La2MgAl3 (space group R-3m) was studied in r2SCAN, where its formation energy equals -0.45 eV per atom.

Within r2SCAN+U, triclinic Ni(ClO2)(SeO4) (space group P-1) is found to have a theoretical least direct gap of 0.87 eV.